AlAgLa₂ (Pmm2)
functional: DFT-r2SCAN
free-carrier plasma frequency: 2.98 eV
root-mean-square Fermi velocity: 3.35 ×10⁵ m/s
ρλ: 20.1 ×10⁻¹⁶ Ω m²
ħω_p,min: 2.36 eV
ħω_p (max): 3.63 eV
ρ × λ (best axis): 14.9 ×10⁻¹⁶ Ω m²

PdPt3Cu2 (P-3m1)
functional: DFT-r2SCAN
free-carrier plasma frequency: 6.69 eV
root-mean-square Fermi velocity: 5.70 ×10⁵ m/s
ρλ: 7.32 ×10⁻¹⁶ Ω m²
ħω_p,min: 4.22 eV
ħω_p (max): 7.63 eV
ρ × λ (best axis): 5.72 ×10⁻¹⁶ Ω m²

Na3PdO4 (P2/c)
functional: DFT-r2SCAN
free-carrier plasma frequency: 1.02 eV
root-mean-square Fermi velocity: 0.93 ×10⁵ m/s
ρλ: 46.8 ×10⁻¹⁶ Ω m²
ħω_p,min: 0.86 eV
ħω_p (max): 1.13 eV
ρ × λ (best axis): 39.7 ×10⁻¹⁶ Ω m²

Sr2IrPtAl4 (Amm2)
functional: DFT-r2SCAN
free-carrier plasma frequency: 3.99 eV
root-mean-square Fermi velocity: 5.38 ×10⁵ m/s
ρλ: 17.7 ×10⁻¹⁶ Ω m²
ħω_p,min: 2.72 eV
ħω_p (max): 4.73 eV
ρ × λ (best axis): 13.1 ×10⁻¹⁶ Ω m²

SnRh₂La₅ (I4/mcm)
functional: DFT-r2SCAN
free-carrier plasma frequency: 2.07 eV
root-mean-square Fermi velocity: 2.48 ×10⁵ m/s
ρλ: 31.7 ×10⁻¹⁶ Ω m²
ħω_p,min: 1.61 eV
ħω_p (max): 2.27 eV
ρ × λ (best axis): 27.5 ×10⁻¹⁶ Ω m²

Cu₂RhMg₃Y₃ (P6̄2m)
functional: DFT-r2SCAN
free-carrier plasma frequency: 3.35 eV
root-mean-square Fermi velocity: 3.12 ×10⁵ m/s
ρλ: 15.2 ×10⁻¹⁶ Ω m²
ħω_p,min: 2.67 eV
ħω_p (max): 4.41 eV
ρ × λ (best axis): 9.57 ×10⁻¹⁶ Ω m²

Ca2GaSi3 (Imm2)
functional: DFT-r2SCAN
free-carrier plasma frequency: 4.25 eV
root-mean-square Fermi velocity: 6.84 ×10⁵ m/s
ρλ: 19.7 ×10⁻¹⁶ Ω m²
ħω_p,min: 3.51 eV
ħω_p (max): 5.06 eV
ρ × λ (best axis): 14.3 ×10⁻¹⁶ Ω m²

SnNi₂LaN (Cmcm)
functional: DFT-r2SCAN
free-carrier plasma frequency: 2.52 eV
root-mean-square Fermi velocity: 2.67 ×10⁵ m/s
ρλ: 22.3 ×10⁻¹⁶ Ω m²
ħω_p,min: 1.84 eV
ħω_p (max): 2.87 eV
ρ × λ (best axis): 18.2 ×10⁻¹⁶ Ω m²

ScTa2Ru3 (P4/mmm)
functional: DFT-r2SCAN
free-carrier plasma frequency: 3.83 eV
root-mean-square Fermi velocity: 4.68 ×10⁵ m/s
ρλ: 17.0 ×10⁻¹⁶ Ω m²
ħω_p,min: 2.29 eV
ħω_p (max): 4.40 eV
ρ × λ (best axis): 13.0 ×10⁻¹⁶ Ω m²

Ir₃Ce (R3̄m)
functional: DFT-r2SCAN
free-carrier plasma frequency: 2.28 eV
root-mean-square Fermi velocity: 2.27 ×10⁵ m/s
ρλ: 22.6 ×10⁻¹⁶ Ω m²
ħω_p,min: 2.16 eV
ħω_p (max): 2.51 eV
ρ × λ (best axis): 20.2 ×10⁻¹⁶ Ω m²

Bi₃Pd₁₂La (P4/mmm)
functional: DFT-r2SCAN
free-carrier plasma frequency: 2.63 eV
root-mean-square Fermi velocity: 3.26 ×10⁵ m/s
ρλ: 25.1 ×10⁻¹⁶ Ω m²
ħω_p,min: 1.35 eV
ħω_p (max): 3.08 eV
ρ × λ (best axis): 18.6 ×10⁻¹⁶ Ω m²

HfBiSe (P3m1)
functional: r2SCAN+rVV10
free-carrier plasma frequency: 3.93 eV
root-mean-square Fermi velocity: 6.05 ×10⁵ m/s
ρλ: 21.0 ×10⁻¹⁶ Ω m²
ħω_p,min: 0.82 eV
ħω_p (max): 4.78 eV
ρ × λ (best axis): 14.5 ×10⁻¹⁶ Ω m²

Ce₂La₂H₉ (I4/mmm)
functional: DFT-r2SCAN
free-carrier plasma frequency: 2.46 eV
root-mean-square Fermi velocity: 3.80 ×10⁵ m/s
ρλ: 32.2 ×10⁻¹⁶ Ω m²
ħω_p,min: 1.78 eV
ħω_p (max): 2.74 eV
ρ × λ (best axis): 26.1 ×10⁻¹⁶ Ω m²

AgCu₃ (C2/m)
functional: DFT-r2SCAN
free-carrier plasma frequency: 7.75 eV
root-mean-square Fermi velocity: 10.5 ×10⁵ m/s
ρλ: 8.90 ×10⁻¹⁶ Ω m²
ħω_p,min: 7.49 eV
ħω_p (max): 7.92 eV
ρ × λ (best axis): 8.32 ×10⁻¹⁶ Ω m²

In₂RuLa₄ (P2₁/m)
functional: DFT-r2SCAN
free-carrier plasma frequency: 1.54 eV
root-mean-square Fermi velocity: 2.00 ×10⁵ m/s
ρλ: 45.7 ×10⁻¹⁶ Ω m²
ħω_p,min: 1.39 eV
ħω_p (max): 1.64 eV
ρ × λ (best axis): 39.7 ×10⁻¹⁶ Ω m²

In₃Ti₁₀Sb₃ (P6̄2m)
functional: DFT-r2SCAN
free-carrier plasma frequency: 1.92 eV
root-mean-square Fermi velocity: 2.14 ×10⁵ m/s
ρλ: 30.6 ×10⁻¹⁶ Ω m²
ħω_p,min: 1.50 eV
ħω_p (max): 2.55 eV
ρ × λ (best axis): 19.1 ×10⁻¹⁶ Ω m²

Al₃ZnY₃ (C2/m)
functional: DFT-r2SCAN
free-carrier plasma frequency: 2.32 eV
root-mean-square Fermi velocity: 3.13 ×10⁵ m/s
ρλ: 30.4 ×10⁻¹⁶ Ω m²
ħω_p,min: 2.11 eV
ħω_p (max): 2.56 eV
ρ × λ (best axis): 25.7 ×10⁻¹⁶ Ω m²

ordered LaMg₀.₈Zn₀.₂ (P4/mmm)
functional: DFT-r2SCAN
free-carrier plasma frequency: 2.84 eV
root-mean-square Fermi velocity: 3.39 ×10⁵ m/s
ρλ: 23.3 ×10⁻¹⁶ Ω m²
ħω_p,min: 2.81 eV
ħω_p (max): 2.86 eV
ρ × λ (best axis): 22.6 ×10⁻¹⁶ Ω m²

Al₁₂Cu₅La₂ (R3̄m)
functional: DFT-r2SCAN
free-carrier plasma frequency: 3.64 eV
root-mean-square Fermi velocity: 4.58 ×10⁵ m/s
ρλ: 18.6 ×10⁻¹⁶ Ω m²
ħω_p,min: 3.35 eV
ħω_p (max): 4.17 eV
ρ × λ (best axis): 15.0 ×10⁻¹⁶ Ω m²

Sc4Zn3Si (R-3m)
functional: DFT-r2SCAN
free-carrier plasma frequency: 2.98 eV
root-mean-square Fermi velocity: 3.05 ×10⁵ m/s
ρλ: 19.3 ×10⁻¹⁶ Ω m²
ħω_p,min: 2.98 eV
ħω_p (max): 2.99 eV
ρ × λ (best axis): 18.9 ×10⁻¹⁶ Ω m²

RuNiAs (F4̄3m)
functional: DFT-r2SCAN
free-carrier plasma frequency: 5.70 eV
root-mean-square Fermi velocity: 6.18 ×10⁵ m/s
ρλ: 9.60 ×10⁻¹⁶ Ω m²

ordered Sr₀.₅Ca₀.₅MgIn (P3̄m1)
functional: DFT-r2SCAN
free-carrier plasma frequency: 3.40 eV
root-mean-square Fermi velocity: 5.51 ×10⁵ m/s
ρλ: 25.0 ×10⁻¹⁶ Ω m²
ħω_p,min: 3.29 eV
ħω_p (max): 3.46 eV
ρ × λ (best axis): 25.0 ×10⁻¹⁶ Ω m²

Au₃PtLa₃ (C2/m)
functional: DFT-r2SCAN
free-carrier plasma frequency: 3.01 eV
root-mean-square Fermi velocity: 3.80 ×10⁵ m/s
ρλ: 22.2 ×10⁻¹⁶ Ω m²
ħω_p,min: 2.50 eV
ħω_p (max): 3.57 eV
ρ × λ (best axis): 15.9 ×10⁻¹⁶ Ω m²

TiVFeRu (P4mm)
functional: DFT-r2SCAN
free-carrier plasma frequency: 4.00 eV
root-mean-square Fermi velocity: 3.51 ×10⁵ m/s
ρλ: 11.5 ×10⁻¹⁶ Ω m²
ħω_p,min: 3.99 eV
ħω_p (max): 4.02 eV
ρ × λ (best axis): 10.8 ×10⁻¹⁶ Ω m²

InPd₆Ni (P4/mmm)
functional: DFT-r2SCAN
free-carrier plasma frequency: 4.72 eV
root-mean-square Fermi velocity: 3.57 ×10⁵ m/s
ρλ: 10.2 ×10⁻¹⁶ Ω m²
ħω_p,min: 4.46 eV
ħω_p (max): 4.84 eV
ρ × λ (best axis): 9.62 ×10⁻¹⁶ Ω m²

Sn₂RhMg₃ (Immm)
functional: DFT-r2SCAN
free-carrier plasma frequency: 5.34 eV
root-mean-square Fermi velocity: 7.75 ×10⁵ m/s
ρλ: 14.3 ×10⁻¹⁶ Ω m²
ħω_p,min: 3.39 eV
ħω_p (max): 6.51 eV
ρ × λ (best axis): 10.2 ×10⁻¹⁶ Ω m²

RuMnRbAs₂ (I4̄m2)
functional: DFT-r2SCAN
free-carrier plasma frequency: 2.96 eV
root-mean-square Fermi velocity: 3.67 ×10⁵ m/s
ρλ: 23.2 ×10⁻¹⁶ Ω m²
ħω_p,min: 1.37 eV
ħω_p (max): 3.49 eV
ρ × λ (best axis): 16.8 ×10⁻¹⁶ Ω m²

Pt₂V₃Ti₃ (R32)
functional: DFT-r2SCAN
free-carrier plasma frequency: 2.06 eV
root-mean-square Fermi velocity: 1.83 ×10⁵ m/s
ρλ: 22.8 ×10⁻¹⁶ Ω m²
ħω_p,min: 2.03 eV
ħω_p (max): 2.08 eV
ρ × λ (best axis): 22.4 ×10⁻¹⁶ Ω m²

CaZn2In (Pmma)
functional: DFT-r2SCAN
free-carrier plasma frequency: 5.33 eV
root-mean-square Fermi velocity: 8.34 ×10⁵ m/s
ρλ: 15.2 ×10⁻¹⁶ Ω m²
ħω_p,min: 4.91 eV
ħω_p (max): 5.62 eV
ρ × λ (best axis): 13.9 ×10⁻¹⁶ Ω m²

HfCuZn4 (P4/mmm)
functional: DFT-r2SCAN
free-carrier plasma frequency: 6.15 eV
root-mean-square Fermi velocity: 7.89 ×10⁵ m/s
ρλ: 10.8 ×10⁻¹⁶ Ω m²
ħω_p,min: 4.41 eV
ħω_p (max): 6.85 eV
ρ × λ (best axis): 8.64 ×10⁻¹⁶ Ω m²

ZrCl (R3̄m)
functional: r2SCAN+rVV10
free-carrier plasma frequency: 1.10 eV
root-mean-square Fermi velocity: 1.98 ×10⁵ m/s
ρλ: 92.2 ×10⁻¹⁶ Ω m²
ħω_p,min: 0.19 eV
ħω_p (max): 1.34 eV
ρ × λ (best axis): 62.9 ×10⁻¹⁶ Ω m²

PuThCs₂S₄ (P2/m)
functional: r2SCAN+rVV10
free-carrier plasma frequency: 0.95 eV
root-mean-square Fermi velocity: 1.64 ×10⁵ m/s
ρλ: 109 ×10⁻¹⁶ Ω m²
ħω_p,min: 0.45 eV
ħω_p (max): 1.16 eV
ρ × λ (best axis): 73.1 ×10⁻¹⁶ Ω m²